[PBEsol] (101) surface of α-cristobalite SiO2 with 4.9 Q³ silanols/nm², band of the torsion of OH bonded to Si (one mode per cell) at the reacting site before the step Si-O-H* + HfCl4 → Si-O-HfCl3* + HCl (earlier: SiCl4 binds at O-H and loses Cl as HCl, then H2O replaces the grafted group's Cl with OH, releasing HCl (three times)), slab model with a cell area of 1.6 nm² (remark: not checked against measurements; less sure, as it couples to atoms that were held): integrated IR absorption intensity per cell, polarised along the surface normal = 0.1 km/mol
[PBEsol] Si(100)-p(2×2) (clean, buckled dimers), band of the skeletal bend at CH bonded to two C and Hf (the lower in wavenumber of 2 such; 2 modes per cell) at the reacting site after the step HfCp(NMe2)3 → Hf(C5H5)(NMe2)2* + NMe2*, slab model with a cell area of 1.2 nm² (remark: not checked against measurements; the product may have lower forms): integrated IR absorption intensity per cell, polarised along the surface normal = 0.0 km/mol
[r2SCAN+rVV10] clean Ru(0001) surface, band of the C-O stretch of O bonded to C and Ru (the higher in wavenumber of 2 such; one mode per cell) at the reacting site before the step W(CO)5* → W(CO)4* + CO* (earlier: W(CO)6 dissociates at its bond to CO), slab model with a cell area of 1.0 nm² (remark: not checked against measurements): integrated IR absorption intensity per cell, polarised along the surface normal = 1.6 km/mol
[PBEsol] hydroxylated α-Al2O3(0001) surface with 15.3 bridging OH groups per nm², band of the rock of SiH2 bonded to Cl and O (mixed with the antisymmetric Al-O stretch of O bonded to two Al and Si; one mode per cell) at the reacting site after the step O-H* + SiH2Cl2 → O-SiH2Cl* + HCl, slab model with a cell area of 1.4 nm² (remark: not checked against measurements; the product may have lower forms; rough, from few k-points): in-plane IR intensity per cell (x + y) = 170 km/mol
[PBEsol] β-Si3N4(0001) (NH2: 6.0 nm⁻², NH: 6.0 nm⁻²), band of the scissor of NH2 bonded to Si (3 modes per cell) at the reacting site before the step N-H* + Si(nPr)Cl3 → N-Si(nPr)Cl2* + HCl, slab model with a cell area of 1.5 nm² (remark: not checked against measurements; rough, from few k-points): in-plane IR intensity per cell (x + y) = 24 km/mol
[r2SCAN+rVV10] a-InGaZnO4 with 6.9 surface OH sites per nm², band of the rock of CH3 bonded to N (the 3rd highest in wavenumber of 4 such; one mode per cell) at the reacting site before the step O-H* + O-SiMe2(NMe2)* → (O)2SiMe2* + HNMe2 (earlier: SiMe2(NMe2)2 binds at O-H and loses NMe2 as HNMe2), slab model with a cell area of 1.2 nm² (remark: not checked against measurements; one small patch, and a learned potential made the glass): integrated IR absorption intensity per cell, polarised along the surface normal = 0.5 km/mol
[r2SCAN+rVV10] hydroxylated monoclinic HfO2(-111) slab carrying 2.3 bridging and 2.3 terminal OH groups per square nanometer, band of the O-H stretch of OH bonded to two Hf (2 modes per cell) at the reacting site before the step O-H* + RuCp2 → O-Ru(C5H5)* + CpH, slab model with a cell area of 1.3 nm² (remark: not checked against measurements): integrated IR absorption intensity per cell, polarised along the surface normal = 15 km/mol